r2SCAN predicts that Cu<sub>3</sub>PSe<sub>3</sub>S (space group Pmn2<sub>1</sub>) has a formation energy per atom of -0.25 eV per atom. r2SCAN predicts that the v<sub>O</sub><sup>0</sup> defect in Ti<sub>3</sub>VO<sub>6</sub> (space group Cc) (O-rich limit) has a ΔE<sub>f</sub> of 5.33 eV. r2SCAN predicts that ScCoGa (space group Pnma) has a bulk elastic modulus of 95 GPa. HSE06 predicts that BTe (space group R-3m) has a calculated bandgap energy of 1.91 eV.